Simulation summary

WC run on CdBiSbTe (R3m), on the lattice of CdInSbTe finished: calculated smallest direct gap = 0.532 eV
hybrid DFT (HSE06) run on Al2AsInP2 (P3m1, no. 156), +4.5% equibiaxial strain in (10-10), other strain components zero finished: calculated smallest direct gap = 1.127 eV
hybrid DFT (HSE06) run on Cu2MgGeSe4 (I-42m) finished: formation energy = -0.63 eV per atom
hybrid DFT (HSE06) run on cubic perovskite CsO3Ta finished: calculated band gap = 3.12 eV
hybrid DFT (HSE06) run on Ta2Si (I4/mcm), -3% biaxial strain in the (001) plane finished: volume = 15.5 Å³ per atom
r2SCAN-L run on O2Ru (P4_2/mnm, no. 136) finished: density of states within about 0.2 eV of the Fermi level = 0.552 states/eV per atom
PET-OMAD-S (machine-learned potential) run on ordered PdGe0.4Si0.6 (P4/mmm, no. 123) finished: formation energy = -0.37 eV per atom
r2SCAN+SOC run on PdPt3 (Pm-3m, no. 221) finished: density of states within about 0.2 eV of the Fermi level = 1.499 states/eV per atom
r2SCAN0 run on ordered Cs0.5K0.5NaS (P4mm, no. 99) finished: calculated smallest direct gap = 4.421 eV
PBEsol+DMFT run on HfPtRu4 (F-43m, no. 216) finished: largest lasting moment of a d shell in the paramagnet = 0.291 μB, largest instantaneous moment of a d shell = 1.594 μB, mass enhancement of the quasiparticles = 1.299
DFT (LDA) run on GeIn2SnSr3 (Imm2, no. 44) finished: density of states within about 0.2 eV of the Fermi level = 0.318 states/eV per atom
HSEsol run on Hf2Si (I4/mcm), +2.4% biaxial strain in the (001) plane finished: energy relative to the unstrained cell = 20.34 meV/atom, mean in-plane stress, positive in tension = 7.258 GPa
DD-PBE0 run on ordered AlP0.5As0.5 (P3m1, no. 156), at p = 1 GPa finished: calculated smallest direct gap = 2.643 eV
DFT-PBEsol run on NbRu2Fe (I4/mmm) (remark: doubtful: the average over energy may be far from the value at the Fermi level itself, and can even change the other way) finished: density of states within about 0.4 eV of the Fermi level = 0.798 states/eV per atom
DFT (r2SCAN) run on CdPb3Se4 (C2/m, no. 12) finished: calculated smallest direct gap = 1.210 eV
MACE-MPA-0 (machine-learned potential) run on CdCu2SeSnTe3 (Cm, no. 8), ε_[010] = +3%, uniaxial finished: volume = 30.0 Å³ per atom